## alpha-Al₂O₃, pair made of substitutional C on the O site and substitutional C on the O site, charge -1, spin 1/2, about C1 symmetry, nucleus: O with 4 Al at 1.87 to 1.93 Å, 2.81 Å from the atom with the most spin
HSE results
a_iso(¹⁷O): -11.2 MHz
¹⁷O dipolar hyperfine coupling T (A∥ = a_iso + 2T): -2.55 MHz
¹⁷O NQCC: 2.22 MHz
nuclear quadrupole coupling asymmetry η: 0.89
Voronoi spin population of the atom: 0.016 electrons
integrated s spin density inside the atomic PAW sphere: 0.001 electrons

## monoclinic ZrO₂, pair made of substitutional Si on the Zr site and substitutional N on the O site, charge 0, spin 1/2, on the O site with 4 Zr at a mean 2.21 Å, about C1 symmetry, nucleus: O with 3 Zr at 2.07 to 2.17 Å, 2.41 Å from the atom with the most spin
r2SCAN on HSE06 geometries results
remark: this charge is never the stable one; in a test radical the isotropic part was over 25% off the all-electron value
a_iso(¹⁷O): -51.7 MHz
¹⁷O dipolar hyperfine coupling T (A∥ = a_iso + 2T): -24.2 MHz

## HfZrO4 [Pc], Co on Hf's site, polar orthorhombic phase, Hf and Zr in alternate (001) planes, charge +1, spin 1, about C1 symmetry, nucleus: O with 1 Co at 1.89 Å, 1 Zr at 2.48 Å and 1 Hf at 2.55 Å, 1.89 Å from the atom with the most spin
r2SCAN on HSE06 geometries results
remark: a lower, rearranged state exists; the ground state is unsure; in a test radical the isotropic part was over 25% off the all-electron value
a_iso(¹⁷O): -51.7 MHz
¹⁷O dipolar hyperfine coupling T (A∥ = a_iso + 2T): -56.6 MHz

## polar orthorhombic HfO₂ [Pca2₁], pair made of a H interstitial and substitutional Y on the Hf site, charge -1, spin 1/2, about C1 symmetry, nucleus: O with 2 Hf at 2.01 to 2.04 Å and 1 Y at 2.29 Å, 2.37 Å from the atom with the most spin
r2SCAN on HSE06 geometries results
remark: this charge is never the stable one; the electron may be partly the host's own; in a test radical the isotropic part was over 25% off the all-electron value
a_iso(¹⁷O): -17.0 MHz
¹⁷O dipolar hyperfine coupling T (A∥ = a_iso + 2T): -6.68 MHz